Calculated properties

When a two-dimensional structure of Zr2WTiTe8 (space group No. 12) (2 layers) is calculated with optB86b-vdW, the electronic density of states near the Fermi level (within about 0.2 eV) is 0.623 states/eV per atom.
When a Nb2Ni2GeSi(010) slab (space group No. 26) (21.3 Å film) is calculated with r2SCAN+rVV10, the surface energy is 2.76 J m-2.
When a neutral missing Te atom in NaAuPbTe2 (space group No. 2) (30-atom cell, from the pure elements) is calculated with DFT-HSE06 (remark: doubtful: it includes the strain energy of another functional's geometry), the formation energy E_f is 1.86 eV.
We ran optB88-vdW on neutral S on the Se site (site 4 of 7) in Ti2Pt2SSe7 (space group No. 156) (36-atom cell) and found that its electronic density of states near the Fermi level (within about 0.4 eV) is 0.344 states/eV per atom.
We ran rev-vdW-DF2 on the (11-20) surface of Ti4AuAsN2 (space group P-6m2) (7.7 Å film) and found that its vacuum work function is 3.91 eV.
When a neutral missing vanadium atom (next to 4 Mo and 4 V) in V3Mo (space group No. 225) (32-atom cell) is calculated with DFT-HSE06, the electronic density of states near the Fermi level (within about 0.4 eV) is 0.996 states/eV per atom.
We ran HISS on a Ti5ZnGa2(100) slab (space group No. 139) (6.0 Å film) (remark: doubtful: it includes the strain energy of another functional's geometry) and found that its surface energy is 1.87 J m-2.
We ran rMS-RPBEl on Sn at the Zn position (5-fold site) in CaZn2Al2 (space group No. 129) (5% Sn) and found that its electronic density of states near the Fermi level (within about 0.4 eV) is 0.326 states/eV per atom.
When Pd8SbSe2 (space group No. 12) is calculated with r2SCAN+SOC, the electronic density of states near the Fermi level (within about 0.4 eV) is 0.509 states/eV per atom.
When a MgCdZn3Te5(100) slab (space group No. 44) (8.8 Å film) is calculated with DFT-PBEsol, the surface energy is 0.31 J m-2.
When a BaMg3(110) slab (space group No. 225) (16.5 Å film) is calculated with DFT-r2SCAN, the avg. NN distance rNN is 3.272 Å, the film thickness measured between the outermost atomic centers is 15.32 Å and the minimum atomic pair distance r_min is 3.068 Å.
We ran optB88-vdW on the (001) surface of TaNb2O6 (space group P42/mnm) (8.7 Å film) and found that its vacuum work function is 3.47 eV.